| formula | space group | theory | remark | hole effective mass m$_h$* harmonically averaged over directions [m_e] |
|---|---|---|---|---|
| InGaSe2 | R3m | DFT-LDA | doubtful: the gap is so narrow that the bands may be inverted | 0.071 |
| tetragonal ordered YSc$_{0.5}$In$_{0.5}$N$_2$ | No. 119 | DFT-LDA | - | 0.411 |